First-principles data

Task: estimate the LAK on r2SCAN geometries result for an O atom (bonded to 1 In and 2 Ga; 3.34 Å from the defect) at interstitial H (charge +1; as a hydroxyl; nearest metals Ga at 2.5 Å, Ga at 2.6 Å, Zn at 2.6 Å, In at 2.7 Å and Ga at 2.9 Å) in amorphous InGaZnO4 of low density (5.24 g/cm³) (remark: such values missed their lab check; a learned potential made the glass).
Answer: ¹⁷O quadrupole coupling C_Q (eQV_zz/h) 4.06 MHz

Q: What does HSE06 on r2SCAN geometries give for an O atom (bonded to 2 In and 1 Ga; 2.99 Å from the defect) at interstitial H (charge -1; as H on metal; nearest metals In at 1.7 Å, In at 3.1 Å, In at 3.2 Å, Ga at 3.4 Å and Ga at 3.5 Å) in amorphous mixed oxide of indium, gallium and zinc in the atomic proportions 2:2:1 (remark: such values missed their lab check; a learned potential made the glass; usually not the lowest form at this charge; includes a lasting rearrangement of the glass)?
A: The ¹⁷O quadrupole coupling C_Q (eQV_zz/h) is 5.58 MHz.

Task: estimate the HSE06 on r2SCAN geometries result for an O atom (bonded to 3 In and 1 Zn; 3.48 Å from the defect) at interstitial H (charge -1; as a hydroxyl; nearest metals Zn at 2.5 Å, In at 2.6 Å, In at 2.7 Å, Zn at 2.8 Å and In at 2.8 Å) in amorphous In-Zn oxide (In:Zn = 1:1) (remark: such values missed their lab check; a learned potential made the glass; it may ionize in a larger cell; metals trap two of the electrons, and in HSE06 such forms are almost never as stable as charge +1; includes a lasting rearrangement of the glass).
Answer: ¹⁷O quadrupole coupling C_Q (eQV_zz/h) 2.80 MHz

Task: estimate the HSE06 on r2SCAN geometries result for an O atom (bonded to 1 Ga and 3 Zn; 3.92 Å from the defect) at interstitial H (charge -1; as H on metal; nearest metals Zn at 1.7 Å, Zn at 1.7 Å, Zn at 2.8 Å, Ga at 2.8 Å and Zn at 3.1 Å) in amorphous Ga-Zn-O with Ga:Zn = 1:2 (remark: such values missed their lab check; a learned potential made the glass; usually not the lowest form at this charge; the sign means little, as η is near 1).
Answer: ¹⁷O quadrupole coupling C_Q (eQV_zz/h) -2.57 MHz

Task: estimate the DFT-r2SCAN result for an O atom (bonded to 1 Ga and 3 Zn; 2.79 Å from the defect) at an O vacancy holding one H (charge -1; as H on metal; the missing O was bonded to 4 Zn; nearest metals Zn at 1.1 Å, Zn at 1.6 Å, Zn at 2.2 Å, Zn at 3.2 Å and Zn at 3.3 Å) in amorphous mixed oxide of indium, gallium and zinc in the atomic proportions 1:1:4 (remark: such values missed their lab check; a learned potential made the glass; metals trap two of the electrons, and in HSE06 such forms are almost never as stable as charge +1; includes a lasting rearrangement of the glass).
Answer: ¹⁷O quadrupole coupling C_Q (eQV_zz/h) -0.92 MHz and electric field gradient asymmetry parameter 0.74

Task: estimate the LAK on r2SCAN geometries result for an O atom (bonded to 2 In and 1 Ga; 3.25 Å from the defect) at an O vacancy holding one H (charge +1; as H on metal; the missing O was bonded to 1 In, 1 Ga and 2 Zn; nearest metals In at 2.0 Å, Zn at 2.3 Å, Zn at 2.4 Å, Ga at 2.7 Å and Zn at 3.5 Å) in amorphous mixed oxide of indium, gallium and zinc in the atomic proportions 1:1:2 (remark: such values missed their lab check; a learned potential made the glass; includes a lasting rearrangement of the glass).
Answer: ¹⁷O quadrupole coupling C_Q (eQV_zz/h) -3.69 MHz

Q: What does r2SCAN with semicore states give for an O atom (bonded to 2 In and 2 Ga at 1.93 to 2.27 Å) in amorphous mixed oxide of indium, gallium and zinc in the atomic proportions 3:1:1 (sample 1, generated by quenching, no defect introduced) (remark: such values missed their lab check; a learned potential made the glass)?
A: The ¹⁷O quadrupole coupling C_Q (eQV_zz/h) is 2.62 MHz.

Task: estimate the DFT-r2SCAN result for an O atom (bonded to 4 In; 3.34 Å from the defect) at interstitial H (charge -1; as H on metal; nearest metals In at 1.9 Å, In at 2.0 Å, In at 2.8 Å, In at 2.8 Å and In at 3.3 Å) in a-In2O3 (remark: such values missed their lab check; a learned potential made the glass; usually not the lowest form at this charge).
Answer: ¹⁷O quadrupole coupling C_Q (eQV_zz/h) 2.14 MHz and electric field gradient asymmetry parameter 0.70

Task: estimate the HSE06 on r2SCAN geometries result for an O atom (bonded to 3 In; 3.94 Å from the defect) at an O vacancy holding one H (charge +1; as H on metal; the missing O was bonded to 3 In and 1 Zn; nearest metals In at 2.0 Å, In at 2.4 Å, In at 2.5 Å, Zn at 2.9 Å and In at 3.4 Å) in amorphous mixed oxide of indium, gallium and zinc in the atomic proportions 5:1:3 (remark: such values missed their lab check; a learned potential made the glass; the structure isn't a minimum in HSE06).
Answer: ¹⁷O quadrupole coupling C_Q (eQV_zz/h) 3.98 MHz

Task: estimate the LAK on r2SCAN geometries result for an O atom (bonded to 1 In and 2 Ga; 3.21 Å from the defect) at an O vacancy (charge 0; the missing O was bonded to 1 In and 2 Ga; nearest metals Ga at 1.3 Å, Ga at 1.7 Å, In at 2.5 Å, Ga at 3.1 Å and Ga at 3.4 Å) in amorphous In-Ga-Zn oxide (In:Ga:Zn = 1:4:1) (remark: such values missed their lab check; a learned potential made the glass).
Answer: ¹⁷O quadrupole coupling C_Q (eQV_zz/h) 4.84 MHz

Task: estimate the LAK on r2SCAN geometries result for an O atom (bonded to 2 In, 1 Ga and 1 Zn; 3.37 Å from the defect) at an O vacancy (charge 0; the missing O was bonded to 3 In and 1 Ga; nearest metals Ga at 1.8 Å, In at 2.0 Å, In at 2.4 Å, In at 2.5 Å and Ga at 3.5 Å) in amorphous mixed oxide of indium, gallium and zinc in the atomic proportions 2:1:2 (remark: such values missed their lab check; a learned potential made the glass).
Answer: ¹⁷O quadrupole coupling C_Q (eQV_zz/h) 2.08 MHz

Task: estimate the r2SCAN with semicore states result for an O atom (bonded to 3 Ga at 1.83 to 2.22 Å) in a-Ga2O3 (sample 4, generated by quenching, no defect introduced) (remark: such values missed their lab check; a learned potential made the glass).
Answer: ¹⁷O quadrupole coupling C_Q (eQV_zz/h) 5.58 MHz

Task: estimate the DFT-r2SCAN result for an O atom (bonded to 4 Zn; 3.83 Å from the defect) at interstitial H (charge -1; as H on metal; nearest metals Zn at 1.7 Å, Zn at 1.7 Å, Zn at 2.6 Å, Zn at 2.6 Å and Zn at 2.7 Å) in amorphous In-Zn-O with In:Zn = 1:3 (remark: such values missed their lab check; a learned potential made the glass; usually not the lowest form at this charge).
Answer: ¹⁷O quadrupole coupling C_Q (eQV_zz/h) -2.36 MHz and electric field gradient asymmetry parameter 0.70

Q: What does HSE06 on r2SCAN geometries give for an O atom (bonded to 2 In and 1 Ga at 1.84 to 2.20 Å) in amorphous mixed oxide of indium, gallium and zinc in the atomic proportions 4:2:3 (sample 1, generated by quenching, no defect introduced) (remark: such values missed their lab check; a learned potential made the glass)?
A: The ¹⁷O quadrupole coupling C_Q (eQV_zz/h) is 5.65 MHz.

Q: What does r2SCAN with semicore states give for an O atom (bonded to 1 In, 1 Ga and 2 Zn at 1.90 to 2.28 Å) in amorphous mixed oxide of indium, gallium and zinc in the atomic proportions 2:1:1 (sample 5, generated by quenching, no defect introduced) (remark: such values missed their lab check; a learned potential made the glass)?
A: The ¹⁷O quadrupole coupling C_Q (eQV_zz/h) is -1.95 MHz.

Task: estimate the r2SCAN with semicore states result for an O atom (bonded to 1 In and 2 Zn at 1.89 to 2.04 Å) in amorphous In-Ga-Zn oxide (In:Ga:Zn = 3:1:2) (defect-free, quenched sample 1) (remark: such values missed their lab check; a learned potential made the glass).
Answer: ¹⁷O quadrupole coupling C_Q (eQV_zz/h) 4.21 MHz